At the r2SCAN level, a substitutional Na impurity (Na(Re)) in rhenium (Re) [P63/mmc] shows a Bader charge on Na of 0.72 e, a Na magnetic moment of 0 μB, a relaxation volume of 2.2 Å3 and a d_min(Na-Re) of 2.78 Å.
According to r2SCAN (VASP), Na solute atom at an Cd lattice site near the I2 SF on (0001) of cadmium(II) selenide (CdSe) [P63mc] (net charge -1 e) has a Bader charge on Na at the site closest to the fault plane of 0.8 e, a d_min(Na–Se) at the site closest to the fault plane of 2.746 Å, a Na off-site displacement (site nearest the fault plane) of 0.02 Å, a sodium Bader net charge away from the fault (bulk-like site) of 0.8 e, a shortest nearest-neighbour distance d(Na–Se) at a site remote from the fault of 2.750 Å and an off-site shift Δr(Na) at a site remote from the fault of 0.03 Å.
At the r2SCAN+rVV10 level, an isolated Na adatom on free-standing 1H-phase monolayer MoS2 with one S vacancy in the top surface, strained biaxially by +6% (tensile) (adsorption minimum, atom coming from beneath the sheet) shows a Bader charge on the Na atom of 0.91 e, a Hirshfeld atomic spin moment, Na of 0.00 μB, a N↑ − N↓ of 1 μB, a d_min(Na–S) of 2.75 Å and a d_min(Na–Mo) of 3.37 Å.
According to r2SCAN, Na diffusion by exchange with a vacancy in ScAl [Pm-3m] (occupying the Sc lattice site, associated with a missing Sc atom) has a q_Bader(Na) at the transition state of 0.75 e, a transition-state sodium magnetic moment of 0 μB, a defect relaxation volume in the saddle-point configuration of 2.4 Å3, a d_min(Na-Al) at the TS of 2.88 Å and a d_min(Na-Sc) at the TS of 3.14 Å.